SnAg2Te2 [Pm] by r²SCAN+rVV10 → volume per atom 27.8 Å³/atom
Cu2BiBa2S5 [C2/m] by r2SCAN → volume per atom 23.7 Å³/atom
Rh4Fe3V [Pmma] by r2SCAN → volume per atom 13.5 Å³/atom
Tl2ICl [R3m] by r²SCAN+rVV10 → volume per atom 36.6 Å³/atom
Ca2Rb3Br2Cl5 [I4/mmm] by r²SCAN+rVV10 → volume per atom 32.5 Å³/atom
K2TeO2F4 [I4/m] by r2SCAN → volume per atom 17.1 Å³/atom
SnCdRb2Cl6 [R-3] by r²SCAN+rVV10 → volume per atom 29.7 Å³/atom
ZnCo2Y2 [C2/c] by r2SCAN → volume per atom 18.6 Å³/atom
ErHoO2Se [P2_1/m] by r2SCAN → volume per atom 18.0 Å³/atom
Am6NpO12 [R-3] by r²SCAN+U → volume per atom 15.1 Å³/atom
NiMo4V5 [P4/mmm] by r2SCAN → volume per atom 13.9 Å³/atom
AsOF [Pna2_1] by r²SCAN+rVV10 → volume per atom 16.2 Å³/atom